FrRb$_{11}$(OCN)$_{11}$(SeCN) (space group P1, triclinic) | r²SCANh | volume per atom: 19.2 Å^3/atom
nickel iodate (Ni(IO$_3$)$_2$) (space group Pa-3, cubic) | r²SCAN+U | volume per atom: 16.6 Å^3/atom
Ti9O17 (space group C2/m) | r2SCAN (remark: the magnetic order is undecided) | net magnetic moment μ: 0.06 Bohr magnetons per atom
Ni$_3$Ga$_3$Ge$_2$ (space group R3m, rhombohedral) | r2SCAN | bulk modulus K: 130 GPa
B$_3$As$_2$P (space group Cmc2$_1$, orthorhombic) | the study of doping limits (r²SCAN, against HSE06's band edges) | p-type doping limit relative to the valence band maximum: -1.24 eV | n-type dopability limit below the conduction-band minimum (CBM): -0.08 eV
alacranite (As8S9) (space group P2/c) | HSE06 | theoretical lowest direct bandgap: 2.40 eV
MnFe$_2$B (space group Pnma, orthorhombic) | r2SCAN | shear modulus μ: 116 GPa | Young modulus: 292 GPa
PtCuBe$_2$(110) surface (space group P2$_1$, monoclinic) | r2SCAN | surface energy γ: 1.67 J m-2
V$_2$W$_2$IrPt$_3$ (space group I-4m2, tetragonal) | r2SCAN | net magnetic moment μ: 0.00 Bohr magnetons per atom
ordered K$_{0.25}$Na$_{0.75}$Mg$_{0.875}$Zn$_{0.125}$H$_3$ (space group R-3, rhombohedral) | r2SCAN | theoretical E$_g$: 2.96 eV
Rb$_2$KRh$_2$I$_9$ (space group P-3m1, trigonal) | vdW-DF-cx | ΔE$_f$: -0.78 eV per atom
TaIr4Ge (space group Cm) | r2SCAN | bulk modulus K: 296 GPa
thallium tungstate (Tl$_2$WO$_4$) (space group C2/m, monoclinic), (20-1) surface | r²SCAN+rVV10 | VBM depth below vacuum: 5.72 eV
ZrWSi (space group P4/nmm, tetragonal) | r2SCAN | volume per atom: 17.2 Å^3/atom
Mg$_{19}$Cd$_5$Te$_{23}$ (space group Amm2, orthorhombic) | r²SCAN+rVV10 | net magnetic moment μ: 0.00 Bohr magnetons per atom
LiTlZnO$_3$ (space group C222$_1$, orthorhombic) | r²SCAN+rVV10 | theoretical E$_g$: 0.61 eV
Pb$_2$AlNbO$_6$(110) surface (space group Fm-3m, cubic) | r2SCAN | surface energy γ: 0.90 J m-2
ZnBeS$_2$ (space group Pca2$_1$, orthorhombic) | HSE06 | volume per atom: 16.9 Å^3/atom
KNa2Ge3S6 (space group P-1) | HSEsol | net magnetic moment μ: 0.00 Bohr magnetons per atom
Li$_4$CuGa$_2$SbS$_8$(010) surface (space group Pc, monoclinic) | r²SCAN+rVV10 | surface energy γ: 0.35 J m-2
BaLa$_4$Al$_3$Si$_7$ (space group P-6m2, hexagonal) | r2SCAN | shear modulus μ: 43 GPa | Young modulus: 108 GPa
Cs$_8$Zn$_8$Mo$_{12}$O$_{47}$(O$_2$) (space group P1, triclinic) | derived from HSE06, and from the study of self-trapping (r²SCAN, with the carrier's self-interaction removed), with any spin-orbit correction | theoretical conduction band minimum relative to the small hole polaron level, with any spin-orbit correction to E$_g$: 2.43 eV
Ti$_7$CuAl$_4$ (space group Pm, monoclinic) | r2SCAN | shear modulus μ: 41 GPa | Young modulus: 110 GPa
Sr3PtBi2 (space group Pnma), (013) surface | r²SCAN+rVV10 | surface energy γ: 0.64 J m-2